Computed values

* −2%-strained Ag(100) surface at 210 K under an incident Ag flux of 0.1 ML/s: PBE hop and exchange barriers with kinetic Monte Carlo proportion of atoms entering the seed by place exchange 0.0 %
* Cu epilayer grown at 4 monolayers/s on a (100)-oriented Cu substrate at 400 K: PBE hop and exchange barriers with kinetic Monte Carlo proportion of atoms entering the seed by place exchange 0.0 %
* −2%-strained Pd(100) surface at 560 K under an incident Pd flux of 5 ML/s: PBE hop and exchange barriers with kinetic Monte Carlo proportion of atoms entering the seed by place exchange 0.0 %
* Rh epilayer grown at 0.1 monolayers/s on a (100)-oriented Rh substrate at 535 K: PBE hop and exchange barriers with kinetic Monte Carlo proportion of atoms entering the seed by place exchange 0.0 %